formula	system	functional	remark	result
adsorbate-free Mo (110) facet	C atom (bonded to 3 H and C; C-C 1.52 Å) of intact adsorbed ZnEt2, adsorbate coverage of 0.89 per nm²	r²SCAN+rVV10	at best metastable, as a reacted form is lower	shortest C–H bond length 1.09 Å; distance from C to its farthest bonded H neighbor 1.12 Å; height h above the top non-H atom of the adsorbate-free slab 2.8 Å
adsorbate-free Ru (0001) facet	C atom (in C14H17Ru; bonded to 2 H and C, and to 2 Ru of the surface) of the adsorbed product of the step Ru(EtCp)2 → C14H17Ru* + H* (Ru(EtCp)2 dissociates at a C-H bond of an ethyl's CH3), adsorbate coverage of 0.99 per nm²	r²SCAN+rVV10	the product may have lower forms	shortest C–H bond length 1.11 Å; distance from C to its farthest bonded H neighbor 1.16 Å; C–C bond length 1.54 Å; d_min(C_ads–Ru_surf) 2.16 Å; max. C-Ru bond length (adsorbate-substrate) 2.36 Å; height h above the top non-H atom of the adsorbate-free slab 1.8 Å
adsorbate-free Ir (111) facet	C atom (in C6H18N3Si; bonded to 3 H and N; C-N 1.45 Å) of reacted SiH(NMe2)3 (split into C6H18N3Si (on Ir) and H (on Ir)), adsorbate coverage of 0.98 per nm²	r²SCAN+rVV10	other products may be lower	shortest C–H bond length 1.09 Å; distance from C to its farthest bonded H neighbor 1.10 Å; height h above the top non-H atom of the adsorbate-free slab 3.8 Å
α-cristobalite SiO2(101) with 4.9 Si-CH3 per nm²	surface C atom (bonded to 3 H, and to C of the adsorbate; 0.5 Å above the adsorbate-free surface's top heavy atom) beside reacted CO (turned into C2H3O (with CH3 from the slab, on Si)), coverage 0.61 per nm²	r²SCAN+rVV10	other products may be lower	shortest C–H bond length 1.09 Å; distance from C to its farthest bonded H neighbor 1.10 Å; distance from C to the bonded C atom of the adsorbate 1.51 Å